When the nickel telluride Ni5Te4 (space group No. 87) is calculated with r2SCAN, the bulk modulus K is 73 GPa.
We ran r2SCAN on the (102) face of calcium aluminum antimonide Ca3AlSb3 (space group No. 62) and found that its surface energy γ is 0.61 J/m2.
When CrB4O6N (space group No. 186) is calculated with r2SCAN+U, the cell volume per atom is 7.9 A^3/atom.
When the magnesium zirconium nitride Mg3Zr8N11 (space group No. 166) is calculated with r2SCAN, the enthalpy of formation is -1.75 eV atom⁻¹.